At the DFT (PBEsol) level, beta-Sn (I41/amd) (at 3 GPa) shows a change in cell volume of -4.605 %.

At the rev-vdW-DF2 level, PbSi4CGe4 (R3m) (4 GPa) shows a change in cell volume of -6.259 %.